Simulation summary

PbSiGe2 (No. 6), P1 ordered phase, 67% dissimilar pairs | PET-OMat-S (machine-learned potential) | polycrystalline shear modulus in the Voigt-Reuss-Hill approximation 24.02 GPa | Young's modulus E in the Hill approximation 61.71 GPa | highest Γ-point phonon frequency of the simulation cell 332.8 cm-1 | relative energy vs. Cm ordering 21.94 meV atom⁻¹ | Poisson's ratio (Voigt–Reuss–Hill average) 0.285 | longitudinal sound velocity v_l (polycrystalline) 3.704 km s⁻¹
hexagonal tungsten trioxide (No. 191) | DFT-PBE | polycrystalline shear modulus in the Voigt-Reuss-Hill approximation 113.4 GPa | Young's modulus E in the Hill approximation 281.5 GPa | elastic stiffness constant C11 378.5 GPa | elastic stiffness constant C12 86.65 GPa | elastic stiffness constant C13 31.88 GPa